DFT results

a near-interface Si dangling bond with three Si neighbours in Hf0.5Zr0.5O2/SiO2/Si(001) (0.7 Å into the Si from interface 4, the lower (001) face of Si against SiO2) was studied in DFT-HSE06 (remark: one site in one model; shallow levels aren't counted), where its stable charge with the Fermi level at the VBM of Si equals 0.00 e and its stable charge with the Fermi level at the CBM of Si equals -1 e.
Within LAK + Landauer transport, Cl at the asymmetric 52.2° grain boundary (3 -4 0)/(2 -11 10) (Σ75) in bcc W (lowest arrangement found, 2.66 solute atoms per nm²) (remark: the same calculation in r2SCAN missed its lab check on pure metals' clean boundaries; the solute changed the boundary's structure; may not be converged) is found to have a specific resistance added to the clean boundary's of -0.021 fΩ m², a specific resistance of 1.98 fΩ m², a mean electron reflection probability (incident from the (3 -4 0) grain) of 58.6 %, a mean electron reflection probability (incident from the (2 -11 10) grain) of 58.3 % and a Landauer conductance per area of 0.2945 ×10¹⁵ S/m².